Simulation summary

amorphous TiSi2O6, one H2O molecule, at one cell's bottleneck, in a ring of 3 Ti, 6 Si and 9 O atoms, centred 2.05 Å from the nearest atom of the undisturbed glass, closest contact H to O 1.85 Å, at the transition state
functional: r2SCAN+rVV10
remark: a learned potential made the glass; bonds of the glass change; a lower path may be missing
ω_harm of the guest (highest mode, fixed host): 3830 1/cm
2nd highest guest harmonic frequency in the frozen-host approximation: 3710 1/cm
3rd highest harmonic vibrational wavenumber of the guest in the rigid glass: 1600 1/cm
harmonic wavenumber ν̃ of the 4th highest guest mode in a rigid glass matrix: 470 1/cm
harmonic wavenumber ν̃ of the 5th highest guest mode in a rigid glass matrix: 390 1/cm
harmonic wavenumber ν̃ of the 6th highest guest mode in a rigid glass matrix: 390 1/cm

amorphous SiO2 with one OH group to six Si (modelled as Si36O75H6), one NO molecule, at one cell's lowest site, centred 3.14 Å from the nearest atom of the undisturbed glass, closest contact N to H 2.10 Å, at rest
functional: r2SCAN+rVV10
remark: the glass is a bond-switching model; the search can miss sites where the gas takes an electron or reacts
ω_harm of the guest (highest mode, fixed host): 2000 1/cm
2nd highest guest harmonic frequency in the frozen-host approximation: 160 1/cm
3rd highest harmonic vibrational wavenumber of the guest in the rigid glass: 120 1/cm
harmonic wavenumber ν̃ of the 4th highest guest mode in a rigid glass matrix: 70 1/cm
harmonic wavenumber ν̃ of the 5th highest guest mode in a rigid glass matrix: 60 1/cm
harmonic wavenumber ν̃ of the 6th highest guest mode in a rigid glass matrix: 50 1/cm

a-As2Se3, one H2O molecule, at the TS, bottleneck of one cell, d(center–nearest atom) = 1.99 Å in the unperturbed host, guest–host d_min = 2.32 Å for H···Se
functional: r2SCAN+rVV10
remark: a learned potential made the glass; one of the path's saddles is unconfirmed, so the barrier may be too low; a lower path may be missing
harmonic wavenumber ν̃ of the 7th highest guest mode in a rigid glass matrix: 220 1/cm
harmonic wavenumber ν̃ of the 8th highest guest mode in a rigid glass matrix: 160 1/cm

amorphous Ga2O3, one Ar atom, at one cell's lowest site, centred 1.49 Å from the nearest atom of the undisturbed glass, closest contact Ar to O 2.67 Å, at rest
functional: r2SCAN+rVV10
remark: a learned potential made the glass; bonds of the glass change
ω_harm of the guest (highest mode, fixed host): 240 1/cm
2nd highest guest harmonic frequency in the frozen-host approximation: 150 1/cm
3rd highest harmonic vibrational wavenumber of the guest in the rigid glass: 130 1/cm

amorphous GeS2, one Ne atom, at one cell's lowest site, centred 3.22 Å from the nearest atom of the undisturbed glass, closest contact Ne to S 3.23 Å, at rest
functional: r2SCAN+rVV10
remark: a learned potential made the glass; a lower site may be missing
ω_harm of the guest (highest mode, fixed host): 70 1/cm
2nd highest guest harmonic frequency in the frozen-host approximation: 40 1/cm

amorphous SiO2 (low density), one NO molecule, solute at rest in its lowest-energy site in one amorphous cell, centred 3.28 Å from the nearest atom of the solute-free host, minimum solute–host separation r(N–O) = 3.12 Å
functional: r2SCAN+rVV10
remark: the glass is a bond-switching model; the search can miss sites where the gas takes an electron or reacts
ω_harm of the guest (highest mode, fixed host): 1990 1/cm
2nd highest guest harmonic frequency in the frozen-host approximation: 90 1/cm
3rd highest harmonic vibrational wavenumber of the guest in the rigid glass: 80 1/cm
harmonic wavenumber ν̃ of the 4th highest guest mode in a rigid glass matrix: 50 1/cm